DFT results

When Ruddlesden-Popper Na2LaTa2O7 is calculated with r²SCAN, the calculated band gap Eg is 0.00 eV.

When HfTi2N2 in Immm is calculated with r²SCAN, the calculated band gap Eg is 0.00 eV.

We ran r²SCAN+U on BaVOF4 in Fdd2 and found that its calculated band gap Eg is 2.34 eV.

When Mg2ZnTe3 in Cmc2_1 is calculated with r²SCAN+rVV10, the calculated band gap Eg is 2.73 eV.

When AuSc3O6 in P-1 is calculated with r²SCAN, the calculated band gap Eg is 2.21 eV.

We ran HSE on ZrAgIn in F-43m and found that its calculated band gap Eg is 0.13 eV.

We ran r²SCAN+U on Li2CrO4 in R-3 and found that its calculated band gap Eg is 3.23 eV.

We ran HSE on LiSr2GaAs2F2 in P-4m2 and found that its calculated band gap Eg is 1.63 eV.

We ran HSE on strontium hexagallate in P6_3mc and found that its calculated band gap Eg is 3.98 eV.

When InGeTe3 in R-3 is calculated with HSE, the calculated band gap Eg is 1.15 eV.

We ran r²SCAN on Pt4Si in P4/nmm and found that its calculated band gap Eg is 0.00 eV.

When barium ditelluride in I4/mcm is calculated with HSE, the calculated band gap Eg is 1.14 eV.

When Mg2SeS in R3m is calculated with HSE, the calculated band gap Eg is 3.73 eV.

We ran DD-RSH-CAM with spin-orbit coupling on Mg3HgTe4 in P-43m and found that its calculated band gap Eg is 2.23 eV.

We ran r²SCAN+rVV10 on tin(II) tetrachloroaluminate in C2/c and found that its calculated band gap Eg is 4.38 eV.

When SrW2O6 in C2/m is calculated with HSE, the calculated band gap Eg is 2.57 eV.